Calculated properties

Q: What does r2SCAN+rVV10 give for the band of the Si-H stretch of SiH bonded to three Si (one mode per cell) at the reacting site before the step Cl* + H* → HCl(g) (at the two atoms of one dimer (Si-Cl and Si-H)) on otherwise pristine 2×1-reconstructed silicon (001) surface (slab model with a cell area of 2.4 nm²)?
A: The ω_harm is 2173 cm⁻¹, the 0→1 transition wavenumber (Morse oscillator estimate) is 2093 cm⁻¹ and the harmonic vibrational frequency upon H-to-D isotopic substitution is 1563 cm⁻¹.

Task: estimate the rev-vdW-DF2 result for the band of the antisymmetric deformation of CH3 bonded to C (mixed with the scissor of CH2 bonded to C and N; antisymmetric deformation of CH3 bonded to N; 7 modes per cell) at the reacting site before the step O-H* + O-Hf(NEtMe)3* → (O)2Hf(NEtMe)2* + HNEtMe (earlier: Hf(NEtMe)4 binds at O-H and loses NEtMe as HNEtMe) on amorphous SiO2 with 4.1 OH/nm² (slab model with a cell area of 1.5 nm²) (remark: such values missed their lab check in r2SCAN+rVV10; one small patch, and a learned potential made the glass).
Answer: ω_harm (intensity-weighted mean) 1436 cm⁻¹

Task: estimate the DFT (PBEsol) result for the band of the symmetric N-H stretch of weakly hydrogen-bonded NH2 bonded to Si (2 modes per cell) at the reacting site after the step N-H* + Si(nPr)Cl3 → N-Si(nPr)Cl2* + HCl on β-Si3N4(0001) with 6.0 NH2 and 6.0 NH per nm² (1.5 nm² cell) (remark: such values missed their lab check in r2SCAN+rVV10; the product may have lower forms).
Answer: ω_harm (intensity-weighted mean) 3384 cm⁻¹